1. α-quartz SiO2, pair made of a S dopant on an O site and a Li interstitial defect: HSE06 (remark: the host may rearrange around S_O–Li_i(-1); shallow levels aren't counted) lowest stable charge -1 e